Computed values

detailed balance with unit sticking on rev-vdW-DF2 gives CH3C(O)CHCCH2 adsorbed on Al/Cu-terminated η2-CuAl(001) (axes b < c < a) (remark: this method missed its lab check on binding energies) a base-10 logarithm of the desorption rate constant in s⁻¹ at 200 °C of -14.8, a base-10 logarithm of the desorption rate constant in s⁻¹ at 300 °C of -8.9 and a base-10 logarithm of the desorption rate constant in s⁻¹ at 400 °C of -4.8.
ωB97M-V/C-PCM//B3LYP-D4 with no outer waters and a literature proton hydration energy gives the aqueous deprotonation with ligand loss [Co(C4H4O6)(H2O)4]⁺ → [Co(C4H3O6)(H2O)3] + H2O + H⁺ (ligand, in any protonation state: L-tartrate) (remark: the same calculation in ωB97M-V/SMD missed its lab check) an acid ionization constant (pK_a) at 25 °C of -5.2.
LAK on r2SCAN geometries predicts that an O atom (bonded to 1 In and 2 Ga at 1.82 to 2.16 Å) in amorphous In-Ga-Zn-O (In:Ga:Zn = 1:4:1) (defect-free, melt-quenched sample 7) (remark: such values missed their lab check; a learned potential made the glass) has a ¹⁷O quadrupole coupling constant (C_Q) of 4.53 MHz.
r²SCAN predicts that an O atom (bonded to 3 In; to 3 In and 1 Zn without the defect; 1.87 Å from the defect) at an O vacancy (charge +2; the missing O was bonded to 3 In; nearest metals In at 2.1 Å, In at 2.5 Å, In at 2.8 Å, Zn at 3.0 Å and Zn at 3.3 Å) in amorphous oxide of In and Zn in the atomic ratio 2:1 (remark: such values missed their lab check; a learned potential made the glass; includes a lasting rearrangement of the glass; the sign means little, as η is near 1) has a ¹⁷O quadrupole coupling constant (C_Q) of -3.39 MHz and an electric field gradient asymmetry parameter of 0.96.
harmonic transition-state theory on r2SCAN+rVV10//rev-vdW-DF2 predicts that the dissociation step *SiF2CH3 → *CH3 + *SiF2 on the (111) facet of Pt (remark: the same calculation in rev-vdW-DF2 missed its lab check on barriers) has a log10 of the forward rate constant in s⁻¹ at 200 °C of 8.1, a log10 of the forward rate constant in s⁻¹ at 300 °C of 8.9, a log10 of the forward rate constant in s⁻¹ at 400 °C of 9.4 and a 300 °C reverse rate constant per site at unit coverages, log10(k/s⁻¹) of 4.0.
ωB97M-V with measured sublimation enthalpies and rev-vdW-DF2's formation energy of the solid gives the formation of Ti5Si3(s) + 10 SiH2F2(g) + 3 H2(g) + 13 CH4(g) from 5 TiF4(g) + 13 SiH3CH3(g) (remark: this method missed its lab check) a ΔH_298K for the reaction of -10.19 eV.
PBEsol on r2SCAN+rVV10 geometries predicts that a short-circuited Mo(110)/wurtzite Al0.67Sc0.33N(0001)/Mo(110) capacitor (8 cation planes thick, ordered alloy with zigzag chains of the rarer cation, bcc Mo strained to fit the film, single domain, with 1/3 O added for each outermost cation at its top interface) (remark: not checked against measurements; an interface reacted) has a ΦBn(P↑) − ΦBn(P↓), averaged over both interfaces of -0.27 eV and a [E(P↑) − E(P↓)]/A of -0.62 J m-2.
r2SCAN+rVV10 gives a single molybdenum adatom supported on monolayer PtSe2 in the 1T phase (remark: the adatom is metastable, as it's lower once it enters or rearranges the surface) a shortest interatomic distance to Se at the equilibrium adsorption site (lowest in energy) of 2.46 Å, an adatom height at the lowest-energy site, relative to the outermost atom of the clean surface of 0.17 Å, a Bader charge at the most stable site of 1.15 e and an adatom spin moment magnitude (Hirshfeld) at the preferred adsorption site of 1.67 μB.
r2SCAN+rVV10 on r2SCAN geometries predicts that an Ta atom inserted into amorphous Al2O3 (q = 0, average of the lowest-energy sites of the cells) (remark: not checked against measurements; a learned potential made the glass) has an E_sol (ref. bulk Ta) of 4.26 eV and a dissolution energy with respect to a free Ta atom of -4.05 eV.
r2SCAN+rVV10 predicts that an O atom (in C5H7O2; bonded to C, and to Y of the surface) of reacted acetylacetone (enol) (split into C5H7O2 (on Y) and H (on O)) on fluorinated (111)-oriented bixbyite Y2O3 surface with 3.1 μ-F per nm² (0.52 nm⁻² coverage) (remark: other products may be lower) has an O–C bond length of 1.26 Å, an O–Y(surf) bond length of 2.30 Å and a vertical position with respect to the top non-H surface atom prior to adsorption of 0.9 Å.
rev-vdW-DF2 gives HCOOH* dissociation to CHOH* and O* on Rh(111) with 1.9 preadsorbed methylcyclopentadienyl groups per nm² (in-plane cell area 1.57 nm²) (remark: not checked against measurements) a ΔE of reaction with adsorbates at infinite separation of 0.09 eV.
PBEsol on r2SCAN geometries gives diffusion of interstitial Sn in WN (tungsten mononitride) (Pm-3m) (remark: not checked against measurements; a lower path may be missing) a migration energy for three-dimensional diffusion of 5.62 eV and a dissolution energy of Sn at the rate-limiting saddle point (reference: bulk tin) of 10.02 eV.
PBEsol + non-self-consistent spin-orbit coupling on rescaled r2SCAN geometries gives HfN (hafnium nitride) (Fm-3m) (remark: not checked against measurements) a bulk ballistic conductance per unit area along [011] at room temperature of 1.15 ×10¹⁵ S/m².
HISS gives the (V_O + V_O) complex in ordered Hf0.5Zr0.5O2 (Pc) (O site with Hf×2, Zr×1 at ⟨d⟩ = 2.11 Å plus O site with Hf×2, Zr×2 at ⟨d⟩ = 2.19 Å, spin moment 0 μB at q = -2, 1 μB at q = -3) (remark: one charge is never the lowest (negative U); the host also self-traps holes; such values missed their lab check) an emission bandwidth at 0 K for hole capture by a center of charge -3 of 0.49 eV.
r²SCAN gives the (Cl_C + V_Si) complex in 4H-silicon carbide (P63mc) (ground-state configuration in each charge state) (remark: not checked against measurements) an E(0/-) - E_VBM of 1.60 eV, a pressure coefficient of ε(0/-1) − EV of 1 meV/GPa and a pressure dependence of the (0/-1) level depth below EC, d(EC − ET)/dP of 2 meV/GPa.
rev-vdW-DF2 predicts that the band of the C-C stretch of CH3 bonded to C (mixed with the rock of CH3 bonded to C; skeletal bend at S bonded to C and three Co; one mode per cell) at the reacting site after the step EtSH → SEt* + H* (EtSH dissociates at a bond to H) on bare Co(0001) (0.8 nm² cell) (remark: not checked against measurements; the product may have lower forms) has a per-cell infrared absorption intensity for light polarized normal to the surface of 0.7 km/mol.
r2SCAN+rVV10 predicts that the reaction F* + H* → HF (ligand's removal by adsorbed hydrogen; following HF → F* + H*) on unpassivated Al(111) surface (A = 1.10 nm² per surface cell) has an E_ZPE(TS) − E_ZPE(initial state) of -0.07 eV and a ZPE contribution to the reaction energy, taken to the separated products of 0.05 eV.
harmonic transition-state theory on r2SCAN+rVV10//rev-vdW-DF2 predicts that the reaction Rh(CH2CHCH2)(CO)2* → Rh(CH2CHCH2)(CO)* + CO* on Si-terminated MnP-type RhSi(011) (axes b < a < c) precovered with 7.6 CH3 per nm² (in-plane cell area 1.58 nm²) (remark: the same calculation in rev-vdW-DF2 missed its lab check on clean surfaces' barriers; the barrier may be far too high, as the path may not begin at the reactant's lowest pose; the layer rearranges into a higher form than its reference, and a lower one may exist; the search may have missed a lower arrangement of the layer; may be too fast, as any rise to the separated fragments isn't counted) has a log10 of the reactive sticking coefficient at 300 °C, neglecting site blocking by the layer of -6.9.
PBEsol on r2SCAN geometries predicts that Mn on Ni's site in Ni2Si (Pnma) (the lowest of the inequivalent sites) (remark: not checked against measurements) has a Mn impurity formation energy, referenced to bulk Mn and bulk Ni of 0.80 eV.
r2SCAN+rVV10//rev-vdW-DF2 gives CH3CH2CH3 adsorbed on Al/Cu-terminated θ-CuAl2(101) (remark: the same calculation in rev-vdW-DF2 missed its lab check on binding energies) a harmonic ΔG_ads at 200 °C, 10 Pa of 0.78 eV, a harmonic ΔG_ads at 300 °C, 10 Pa of 0.99 eV and a harmonic ΔG_ads at 400 °C, 10 Pa of 1.19 eV.
RPBE predicts that Mo diffusion along the (21-31) twin boundary in hcp Ru (remark: the same calculation in r2SCAN missed its lab check) has a substitutional Mo energy relative to the most stable Mo site there of 0.00 eV, an energy of the Mo–vacancy pair on the Ru lattice sites above the Mo ground-state configuration there of 1.24 eV and an interstitial or interstitialcy Mo defect energy, with the most stable Mo state there as zero of 1.55 eV.
r2SCAN on HSE06 geometries predicts that the (B_Si + N_O) complex in sinoite (disilicon dinitride oxide) (charge 0, spin 1, about C1 symmetry, nucleus: N with 1 B at 1.56 Å and 2 Si at 1.73 Å, 2.45 Å from the atom with the most spin) (remark: in a test radical the isotropic part was over 25% off the all-electron value) has an isotropic part of the nitrogen-14 hyperfine tensor of 9.90 MHz and an axial part b of the ¹⁴N hyperfine interaction (A∥ = a_iso + 2b) of 3.82 MHz.
r2SCAN on r2SCAN+rVV10 geometries gives the adsorbed product of the step O-H* + Cu(acac)2 → O-Cu(acac)* + Hacac on α-cristobalite SiO2(101) slab with single (Q3) silanols at a coverage of 4.9 nm⁻² (0.61 nm⁻² coverage) (remark: the product may have lower forms) a vacuum-level shift upon adsorption (vs. the adsorbate-free surface) of -0.78 eV.
rev-vdW-DF2 gives the band of the C-H stretch of CH bonded to two C (5 modes per cell) at the reacting site after the step Si-H* + SiPh(OMe)3 → Si-SiPh(OMe)2* + MeOH on H–Si(100)(2×1) with one Si–H bond per dimer atom (in-plane cell area of 1.2 nm²) (remark: not checked against measurements; the product may have lower forms) a per-cell infrared absorption intensity for light polarized normal to the surface of 7.0 km/mol.
r2SCAN-D4/SMD//B3LYP-D4 predicts that Si–Si scission by HF(aq) in Si(OH)3-Si(OH)3 (Si cluster model) (1 M etchant, 3 more waters treated explicitly, associative channel) (remark: this method missed its lab check) has a maximum Gibbs energy rise from the reactants or any minimum to a later transition state at 25 °C of 79.8 kJ mol⁻¹ and a log10 k (Eyring, per bond, k in s⁻¹, 25 °C, 1 M etchant) of -1.2.
rev-vdW-DF2 predicts that the band of the rock of CH3 bonded to Si (mixed with the antisymmetric Si-C stretch of CH3 bonded to Si; the 2nd highest in wavenumber of 3 such; 2 modes per cell) at the reacting site after the step O-H* + SiMe3(NMe2) → O-SiMe3* + HNMe2 on TiN(111) with a full next-N-site layer of O, one in three of them bearing H (in-plane cell area of 0.9 nm²) (remark: such values missed their lab check in r2SCAN+rVV10; an idealized termination; the product may have lower forms) has a harmonic freq. (intensity-weighted avg.) of 760 1/cm.
LDA on r2SCAN+rVV10 geometries predicts that a free-standing (112) slab of tetragonal (P42/nmc) HfO2 with 8 cation layers (Miller indices based on a 3.6 × 3.6 × 5.2 Å unit cell, each surface carrying 1 extra O in peroxide form per 36 Å² cell) (remark: not checked against measurements) has a magnitude of the vacuum-level offset between the two faces of 0.00 eV.
harmonic transition-state theory on r2SCAN+rVV10//rev-vdW-DF2 predicts that the reaction HCl* → Cl* + H* on Ru/Si-terminated CsCl-type RuSi(110) precovered with 8.2 Cl per nm² (in-plane cell area 0.97 nm²) (remark: the same calculation in rev-vdW-DF2 missed its lab check on clean surfaces' barriers; the layer has a lower arrangement that the search missed; the surface itself rearranges; the layer rearranges into a higher form than its reference, and a lower one may exist; the search may have missed a lower arrangement of the layer) has a log10 of the reactive sticking coefficient at 300 °C, neglecting site blocking by the layer of -6.2.
RPBE//r2SCAN+rVV10 gives the reaction F* + H* → HF(g) (recombinative desorption) at an adatom and the nearest rest atom (Ge-F and Sn-H) on otherwise clean Ge(111)-2×2 with adatoms (1.66 nm² cell) (remark: not checked against measurements) an energy change of reaction, final state = separated products of 0.32 eV, a pre-desorption reaction energy (to adsorbed products) of 0.24 eV and an energy required to desorb the gaseous product of 0.07 eV.
r2SCAN+rVV10//rev-vdW-DF2 predicts that Al(EtCp)Cl2 adsorbed on Al-terminated NiAl(100) (remark: the same calculation in rev-vdW-DF2 missed its lab check on binding energies; an adsorbate's ring lies on the surface, and has nearly left its metal) has a harmonic ΔG_ads at 200 °C, 10 Pa of -2.14 eV, a harmonic ΔG_ads at 300 °C, 10 Pa of -1.85 eV and a harmonic ΔG_ads at 400 °C, 10 Pa of -1.56 eV.
ωB97X-D3(BJ) predicts that the insertion reaction SiH(CH3)3 + SiF2 → CH3SiH(CH3)SiF2CH3 in the gas phase has a Hirshfeld charge on the less positive Si at the reaction site in the product of 0.26 e and a Hirshfeld charge on the more positive Si at the reaction site in the product of 0.41 e.
r2SCAN+rVV10 predicts that H2O2 on an initially clean (110) surface of GaAs (coverage 0.74 per nm², reacted: split into OH2 (on Ga) and O (on As and Ga), 1 O-O and 1 O-H bonds opened and 1 O-H bond formed) (remark: this method missed its lab check; other products may be lower) has a reactive adsorption energy from the gas (negative if exothermic) of -3.70 eV.